At the r2SCAN+rVV10 level, orthorhombic PSeCl9 (space group Ima2, no. 46) shows a mean Bader basin volume (P) of 5.9 Å³, a mean Bader basin volume (Se) of 14.1 Å³ and a mean Bader basin volume (Cl) of 29.3 Å³.

According to DFT-r2SCAN, orthorhombic Rh4PtGa (space group Cmmm, no. 65) has a mean Bader basin volume (Rh) of 14.2 Å³, a mean Bader basin volume (Pt) of 16.9 Å³ and a mean Bader basin volume (Ga) of 10.6 Å³.

At the DFT-r2SCAN level, triclinic tripotassium hexafluorocuprate (space group P-1, no. 2) shows a mean Bader basin volume (K) of 19.5 Å³, a mean Bader basin volume (Cu) of 7.0 Å³ and a mean Bader basin volume (F) of 15.7 Å³.

At the DFT-r2SCAN level, orthorhombic Ag3Zn4 (space group Immm, no. 71) shows a mean Bader basin volume (Ag) of 17.7 Å³ and a mean Bader basin volume (Zn) of 13.5 Å³.

According to DFT-r2SCAN, SrAu3Ge (space group I4mm) has a mean Bader basin volume (Sr) of 19.0 Å³, a mean Bader basin volume (Au) of 25.1 Å³ and a mean Bader basin volume (Ge) of 16.9 Å³.

According to DFT-r2SCAN, rhombohedral CoPd2Cu (space group R-3m, no. 166) has a mean Bader basin volume (Co) of 11.4 Å³, a mean Bader basin volume (Pd) of 15.0 Å³ and a mean Bader basin volume (Cu) of 11.8 Å³.

At the DFT-r2SCAN level, Co6AgP4 (space group P-6m2) shows a mean Bader basin volume (Co) of 9.7 Å³, a mean Bader basin volume (Ag) of 14.2 Å³ and a mean Bader basin volume (P) of 12.7 Å³.

According to DFT-r2SCAN, triclinic V2Ni4Pt3 (space group P-1, no. 2) has a mean Bader basin volume (V) of 9.1 Å³, a mean Bader basin volume (Ni) of 11.0 Å³ and a mean Bader basin volume (Pt) of 17.2 Å³.